transition-state theory on optB88-vdW//r2SCAN+rVV10 gives the reaction O-[C4H12NSi]* + MoO2Cl2 → O-MoOCl2(O[C4H12NSi])* at a full inhibitor layer of bis(dimethylamino)dimethylsilane (bound by SiMe2(NMe2)2 + H* → SiC4H12N* + C2H7N; 2.1 per nm²), less one molecule per cell, on OH-terminated amorphous SiO2 (4.1 OH nm⁻²) (10 Pa gas pressure, 1.45 nm² cell) (remark: not checked against measurements; from a constrained structure, not a true saddle; one patch of a glass that a learned potential made; the product can fall back, so it assumes a further step that takes 1 s; the reference layer relaxed to a lower form; the slab has a lower form; with estimated vibrations) a log10 of the net rate per site in s⁻¹, ignoring competing reactions (250 °C) of -9.6, a log10 of the net rate per site in s⁻¹, ignoring competing reactions (400 °C) of -10.4 and a log10 of the net rate per site in s⁻¹, ignoring competing reactions (550 °C) of -11.1.